DFT results

* monoclinic hafnia [#14], Nb$_{Hf}$-La$_{Hf}$ complex, charge +2, spin 1, about C1 symmetry, nucleus: O with 3 Hf at 2.13 to 2.29 Å and 1 O at 2.36 Å, with the most spin: DFT-HSE06 isotropic ¹⁷O hyperfine coupling a -22.5 MHz, axial ¹⁷O hyperfine coupling b (A∥ = a + 2b) -60.4 MHz, quadrupole coupling eQVzz/h of ¹⁷O -14.2 MHz, field-gradient asymmetry η 0.18, net spin on the atom (in its Voronoi cell) 0.809 electrons, net s spin on the atom (in its PAW sphere) 0.012 electrons
* α-aluminum oxide, H$_{i}$-Ca$_{Al}$ complex, charge +1, spin 1/2, about C1 symmetry, nucleus: O with 4 Al at 1.86 to 1.99 Å, 2.58 Å from the atom with the most spin: DD-PBE0 on HSE06 geometries isotropic ¹⁷O hyperfine coupling a -4.16 MHz, axial ¹⁷O hyperfine coupling b (A∥ = a + 2b) -4.48 MHz, quadrupole coupling eQVzz/h of ¹⁷O 2.24 MHz, net spin on the atom (in its Voronoi cell) 0.023 electrons